Formula & Space group & Method & Formation energy [eV atom⁻¹] \\
\hline
Ca1 Cu1 Ge2 Mn1 & I-4m2 & DFT-PBE & -0.3 \\